First-principles data

| Crystal | Case | Theory | Remark | Result |
|---|---|---|---|---|
| pristine (101) facet of anatase TiO2 | Cl atom (bonded to Hf, and to Ti of the surface; one of 3 alike) of intact adsorbed HfCl4, surface coverage 0.86 nm⁻² | PBEsol ΔSCF on r2SCAN+rVV10 geometries | not checked against measurements | Cl 2p3/2 core-level shift (CLS) from the line of Cl bound to Hf in gas-phase HfCl4 -2.28 eV |
| AlN(10-10), with one NH2 on each top Al and one H on each top N | Cl atom (bonded to Si; accepting an H bond from N; one of 2 alike) of intact adsorbed SiH2Cl2, coverage 1.08 per nm² | r2SCAN ΔSCF on r2SCAN+rVV10 geometries | not checked against measurements; partly dissociated, with a bond stretched by over 18% | Cl 2p3/2 core-level shift (CLS) from the line of Cl bound to Si in gas-phase SiH2Cl2 -4.77 eV; initial-state contribution to the Cl 2p3/2 core-level shift relative to Cl bonded to Si in gas-phase SiH2Cl2 -3.08 eV; final-state term of ΔBE(Cl 2p3/2) vs. gas-phase SiH2Cl2 (reference Cl bonded to Si) -1.69 eV |
| Ge(100)-p(2×2) (clean, buckled dimers) | Cl atom (in Cl2Si; bonded to Si; one of 2 alike) of the adsorbed product of the step SiCl3* → SiCl2* + Cl* (earlier: Si2Cl6 dissociates at its bond to SiCl3; SiCl3 = trichlorosilyl), surface coverage 0.78 nm⁻² | r2SCAN ΔSCF on r2SCAN+rVV10 geometries | not checked against measurements; the product may have lower forms | Cl 2p3/2 core-level shift (CLS) from the line of Cl bound to Si in gas-phase Si2Cl6 -2.51 eV; initial-state contribution to the Cl 2p3/2 core-level shift relative to Cl bonded to Si in gas-phase Si2Cl6 -0.65 eV; final-state term of ΔBE(Cl 2p3/2) vs. gas-phase Si2Cl6 (reference Cl bonded to Si) -1.86 eV |
| clean Mo(110) | Cl atom (bonded to Si, and to Mo of the surface; one of 2 alike) of intact adsorbed SiCl2, surface coverage 0.89 nm⁻² | RPBE ΔSCF on r2SCAN+rVV10 geometries | not checked against measurements; at best metastable, as a reacted form is lower | Cl 2p3/2 binding energy shift relative to Cl bonded to Si in gas-phase SiCl2 (work function of the adsorbate-free surface added) -2.69 eV |
| SiO2(101) (α-cristobalite, single SiOH: 4.9 nm⁻²) | Cl atom (in Cl2HOV; bonded to V; one of 2 alike) of the adsorbed product of the step O-VCl3* + H2O → O-VCl2(OH)* + HCl (earlier: VCl4 binds at O-H and loses Cl as HCl), surface coverage 0.61 nm⁻² | HSE06 ΔSCF on r2SCAN+rVV10 geometries | not checked against measurements; the product may have lower forms | Cl 2p3/2 core-level shift (CLS) from the line of Cl bound to H in gas-phase HCl -2.70 eV |
| clean InP(110) surface | Cl atom (in Cl3Si; bonded to Si; one of 3 alike) of reacted SiCl4 (split into Cl3Si (on P) and Cl (on In)), surface coverage 0.68 nm⁻² | r2SCAN ΔSCF on r2SCAN+rVV10 geometries | not checked against measurements; other products may be lower | Cl 2p3/2 core-level shift (CLS) from the line of Cl bound to Si in gas-phase SiCl4 -1.62 eV; initial-state contribution to the Cl 2p3/2 core-level shift relative to Cl bonded to Si in gas-phase SiCl4 0.31 eV; final-state term of ΔBE(Cl 2p3/2) vs. gas-phase SiCl4 (reference Cl bonded to Si) -1.93 eV |
| Ru(0001) with a quarter monolayer of atomic oxygen adsorbed at hcp hollows in a (2×2) arrangement | Cl atom (bonded to W, and to 2 Ru of the surface) of intact adsorbed WOCl4, surface coverage 0.99 nm⁻² | PBEsol ΔSCF on r2SCAN+rVV10 geometries | not checked against measurements; at best metastable, as a reacted form is lower | Cl 2p3/2 binding energy shift relative to Cl bonded to W in gas-phase WOCl4 (work function of the adsorbate-free surface added) -1.66 eV |
| bare Au(111) | Cl atom (in ClMoO2; bonded to Mo) of the adsorbed product of the step MoO2Cl2 → MoO2Cl* + Cl*, coverage 0.86 per nm² | PBEsol ΔSCF on r2SCAN+rVV10 geometries | not checked against measurements; the real surface's full reconstruction is left out; the product may have lower forms | Cl 2p3/2 binding energy shift relative to Cl bonded to Mo in gas-phase MoO2Cl2 (work function of the adsorbate-free surface added) -2.98 eV |
| bare diamond(100), with symmetric dimers (2×1) | Cl atom (bonded to Mo) of intact adsorbed MoO2Cl2, coverage 0.99 per nm² | PBEsol ΔSCF on r2SCAN+rVV10 geometries | not checked against measurements; partly dissociated, with a bond stretched by over 18% | Cl 2p3/2 core-level shift (CLS) from the line of Cl bound to Mo in gas-phase MoO2Cl2 -2.97 eV |
| clean W(110) | Cl atom (bonded to 3 W of the surface) of the adsorbed product of the step AlCl3 → AlCl2* + Cl*, surface coverage 0.88 nm⁻² | RPBE ΔSCF on r2SCAN+rVV10 geometries | not checked against measurements; the product may have lower forms | Cl 2p3/2 binding energy shift relative to Cl bonded to Al in gas-phase AlCl3 (work function of the adsorbate-free surface added) -2.03 eV |
| Si(100)-p(2×2) (clean, buckled dimers) | Cl atom (in Cl3W; bonded to W, and to Si of the surface; one of 2 alike) of reacted WCl5 (split into Cl3W (on Si) and 2 × Cl (on Si)), surface coverage 0.85 nm⁻² | HSE06 ΔSCF on r2SCAN+rVV10 geometries | not checked against measurements; other products may be lower | Cl 2p3/2 core-level shift (CLS) from the line of Cl bound to H in gas-phase HCl -2.53 eV |
| β-Si3N4(0001) slab terminated by 6.0 OH and 6.0 NH per square nanometer of surface | Cl atom (bonded to Ta; accepting 2 H bonds from O; one of 5 alike) of intact adsorbed TaCl5, surface coverage 0.67 nm⁻² | PBEsol ΔSCF on r2SCAN+rVV10 geometries | not checked against measurements; the surface is metastable, as it has a lower form; a bond of the surface opens | core-level Cl 2p3/2 binding-energy shift relative to Cl bonded to Ta in gaseous TaCl5, a mean over 5 such atoms -1.77 eV |